| Compound | Symmetry | Case | experiment | Functional | Remark | Result |
|---|---|---|---|---|---|---|
| Sc2InY2N5 | C2/m | - | - | DFT (PBEsol) | doubtful | mean clamped-ion dielectric constant 9.970; κ$_l$,avg (300 K) 6.010 W m-1 K-1; average κ$_L$ at 300 K (isotopically pure) 6.012 W m-1 K-1; n$_{avg}$ (long-wavelength limit, mean over directions) 3.158 |
| monoclinic MgZnCd$_2$Te$_4$ | Cm, no. 8 | (010) in-plane biaxial strain of +3%, no out-of-plane cell relaxation | - | DFT (PBEsol) | doubtful | mean clamped-ion dielectric constant 8.202; n$_{avg}$ (long-wavelength limit, mean over directions) 2.864 |
| Cs2SI4Br2 | I4/mmm | - | - | DFT (PBEsol) | doubtful | mean clamped-ion dielectric constant 7.341; n$_{avg}$ (long-wavelength limit, mean over directions) 2.709 |
| rhombohedral Ba$_3$Be$_3$As$_2$PH$_3$ | R3, no. 146 | - | - | DFT (PBEsol) | - | mean clamped-ion dielectric constant 9.656; n$_{avg}$ (long-wavelength limit, mean over directions) 3.107 |
| tetragonal Cs$_4$RbCuO$_2$S | P4/mmm, no. 123 | - | - | r2SCAN meta-GGA | doubtful | mean clamped-ion dielectric constant 3.273; n$_{avg}$ (long-wavelength limit, mean over directions) 1.809 |
| rhombohedral Cs$_2$Rb$_2$BeAsP | R3m, no. 160 | - | - | DFT (PBEsol) | doubtful | mean clamped-ion dielectric constant 4.957; n$_{avg}$ (long-wavelength limit, mean over directions) 2.226 |
| monoclinic Sr$_2$V$_2$O$_7$ | C2/m, no. 12 | - | - | DFT (PBEsol) | - | mean clamped-ion dielectric constant 3.533; n$_{avg}$ (long-wavelength limit, mean over directions) 1.880 |
| monoclinic Ga$_2$O$_3$ | - | (001) in-plane biaxial strain of +2%, no out-of-plane cell relaxation | unstrained Ga2O3 (β, C2/m): electronic permittivity = 3.6, refractive index = 1.95 (at 800 nm, approximate, anisotropy very small) | r2SCAN+D3(BJ)-ATM | - | mean clamped-ion dielectric constant 3.843; n$_{avg}$ (long-wavelength limit, mean over directions) 1.960 |